DFT results

* Ba3V4O13 (C2/c): PBEsol heat of formation -2.77 eV/atom
* MgMo2O4 (Fd-3m): r2SCAN+U with independent particles and r2SCAN+U's gap, at 589 nm refractive-index anisotropy Δn at 589 nm (when below the direct energy gap) 0.011, refractive index n at 589 nm (below the direct band gap) 2.21
* Zr3GeO (Cmcm): r²SCAN shear modulus 82 GPa, Young modulus 211 GPa
* RbGdSe2 (R-3m): r²SCAN net spin moment 0.00 Bohr magnetons per atom
* NaCl-type barium polonide: HSE06 calculated bandgap 2.06 eV
* scandium carbodiimide (R-3c): DD-RSH-CAM calculated bandgap 5.94 eV
* Sn2Ge2O7 (P-1): HSE06 calculated minimum direct band gap 3.15 eV, calculated fundamental gap including spin–orbit effects 3.14 eV
* Y2Tc3Os (P6_3/mmc): r²SCAN volume 18.1 Å3/atom